Computed values

With PBEsol, we obtain for Sr2CaPb3O9 [Cmmm] (remark: doubtful) a density of electronic states g(E) within roughly 0.4 eV on either side of the Fermi level of 0.059 states/eV per atom.

Calculations on τ-MnAl [No. 123] (on the lattice of MnGa) with PBE yield a magnetic moment of 1.21 μ_B/atom.

Calculations on NaLi2Bi3S6 [C2/m] (+3% biaxial strain in the (010) plane) with PBE+D4 yield a calculated bandgap of 1.39 eV.

Calculations on Cs₄RhPtF₁₂ [No. 164] with r²SCAN yield a calculated bandgap of 0.55 eV.

With AM05, we obtain for Ti2HgN2 [P4mm] (at 5 GPa) a density of electronic states g(E) within roughly 0.2 eV on either side of the Fermi level of 0.405 states/eV per atom.

Calculations on a sheet of SnBr₂ with LDA yield a calculated bandgap of 2.20 eV.

With PBEsol, we obtain for Hf₃SnO₈ [No. 25] (+2% uniaxial strain along [100]) a hole effective mass mh* harmonically averaged over directions of 1.450 mₑ.

With PW91, we obtain for L10 NiFe [P4/mmm] (+0.5% biaxial strain in the (001) plane) a density of electronic states g(E) within roughly 0.2 eV on either side of the Fermi level of 0.639 states/eV per atom, an avg. Fermi velocity vF of 4.501 10⁵ m/s, a spin polarization P close to the Fermi level of -45.95 % and a max. atomic spin moment ms of 2.677 Bohr magnetons. Measurements on unstrained Fe0.5Ni0.5 (alloy, Fm-3m) find an ordered moment of 2.6 μB (for Fe, neutron diffraction and magnetometry).

With PBEsol, we obtain for Fe₄Co₃Pt [No. 123] (on the lattice of Fe4Co3Ni) a magnetic moment of 2.11 μ_B/atom.

With SevenNet-0 (machine-learned potential), we obtain for LaBiLu₂O₆ [No. 164] a polycrystalline shear modulus in the Voigt-Reuss-Hill approximation of 53.16 GPa, a Young's modulus (Voigt–Reuss–Hill average) of 141.2 GPa, a second-order elastic constant C11 of 219.0 GPa, a second-order elastic constant C12 of 125.4 GPa, a second-order elastic constant C13 of 89.55 GPa and a second-order elastic constant C33 of 191.4 GPa.

Calculations on InGaSe2 [R3m] (+2.4% uniaxial strain along [11-20]) with LDA yield an elastic strain energy of 3.206 meV per atom and a uniaxial tensile stress (negative in compression) of 1.610 GPa.

Calculations on ordered In₀.₅Al₀.₅Sb [No. 156] with PET-MAD-S 1.6 (machine-learned potential) yield a volume per atom of 32.1 Å³/atom.

With LDA, we obtain for BaAl₄ [No. 139] (at 4 GPa) a density of electronic states g(E) within roughly 0.2 eV on either side of the Fermi level of 0.263 states/eV per atom.

Calculations on Li₂RhAlO₄ [No. 164] with AM05 yield a volume per atom of 10.9 Å³/atom.

Calculations on W4MoN5 [Cm] with PET-MAD-S 1.6 (machine-learned potential) yield a volume per atom of 10.1 Å³/atom.

Calculations on ordered Sc₀.₇₅Al₀.₂₅N [No. 166] with PET-MAD-S 1.6 (machine-learned potential) yield a B0 of 212 GPa.